DFT results

Compound & Symmetry & Theory & Electron mass (in the ab plane) [m_e] & Electron mass (along c) [m_e] \\
\hline
Ba$_3$MgGe$_2$O$_8$ & P$\bar{3}$, trigonal & r2SCAN & 0.41 & 0.42 \\